Computed values

[rev-vdW-DF2] the reaction HfHCp(NH)Cl* → HfHCpCl* + NH* on Hf/N-terminated HfN(100): Hf-N distance in the transition state (breaking bond) = 3.19 Å, magnitude of the transition state's imaginary frequency (rigid slab) = 240 cm-1, net Bader charge on the adsorbate in the transition state = -1.35 e, zero-point correction to the forward barrier = -0.05 eV